DFT results

α-cristobalite SiO₂ (101) with silanol number α_OH = 4.9 nm⁻² (single silanols), C atom (bonded to 3 C and Y; one of 3 alike) of intact adsorbed Y(MeCp)3, adsorption density 0.61 nm⁻²
functional: r2SCAN ΔSCF on r2SCAN+rVV10 geometries
remark: its lab check passed, but had no case like this
core-level C 1s binding energy (from the vacuum level of the adsorbate-free surface, calibrated to one measured line): 289.23 eV

CO2 adsorbed on Mo(110), with half a layer of O in threefold hollows (2×1), coverage 0.89 per nm², intact
functional: rev-vdW-DF2
shortest bond from adsorbate C to surface Mo: 2.09 Å

amorphous oxide of In and Zn in the atomic ratio 1:3, Zn atom (bonded to 4 O; 3.32 Å from the defect) at interstitial H (charge -1; as a hydroxyl; nearest metals Zn at 2.2 Å, In at 2.4 Å, Zn at 2.5 Å, In at 2.6 Å and Zn at 2.6 Å)
functional: DFT-r2SCAN
remark: not checked against measurements; a learned potential made the glass; it may ionize in a larger cell; metals trap two of the electrons, and in HSE06 such forms are almost never as stable as charge +1; includes a lasting rearrangement of the glass; without the cell's charged background, about 0.2 eV higher per unit of positive charge; with the core hole its sign may differ
initial-state Zn 1s binding-energy shift (relative to its element's mean in the defect-free film): -0.12 eV
initial-state Zn 1s binding-energy shift (relative to the same atom without the defect): 0.09 eV

single Pt adatom on Pt(110)-(1×2), with missing rows
functional: RPBE
remark: the same calculation in r2SCAN+rVV10 missed its lab check on metal adatoms
adsorption energy from the free atom (negative if bound): -4.438 eV